compound  space group  system  functional  remark  result
ScAl3C3  P63/mmc  (10-11) surface  r²SCAN  may be polar  specific surface energy 2.31 J m⁻²
Cu3NbTe2S2  Cmm2  -  the study of doping limits (r2SCAN, against HSE06's band edges)  -  CBM energy minus n-type Fermi-level pinning energy 0.26 eV; p-type doping limit above the VBM -0.12 eV; max(n-type doping limit below CBM, p-type doping limit above VBM) 0.26 eV
orthorhombic zinc tantalate  -  -  HSE  -  Nv*K* (electrons, HSE06) 2.7; smallest principal electron effective mass (HSE06) 0.89 m_e; minimum vertical separation between the two lowest conduction bands near the CBM (HSE06) 0.00 eV; assured electron Fermi-surface complexity factor Nv*K* at the HSE06 level 2.7; assured m*_DOS,e (HSE06) 3.73 m_e; minimum direct CB1–CB2 splitting near the CBM (HSE06, up to 5 eV) 0.00 eV
ScAl53N54  R3  -  r²SCAN  -  net magnetic moment μ 0.00 Bohr magnetons per atom
zircon-type yttrium arsenate  -  -  derived from a search for surface states (r2SCAN)  -  semilocal Eg(surface)/Eg(bulk) 91 %
Ba₃O₉Sc₄  R3̄m  (101̄7) facet  r²SCAN  -  specific surface energy 1.08 J m⁻²
FeSi-type RuSi  P213  -  HSE06 with spin-orbit coupling where it matters, averaged at 300 K, over all directions  -  average hole effective mass (HSE06) 1.26 m_e
O₈P₂SnSr  C2/c  point defect Si_P  the study of a defect (r2SCAN, against HSE06's band edges)  -  defect formation energy at mid-gap under the most favorable growth conditions 1.10 eV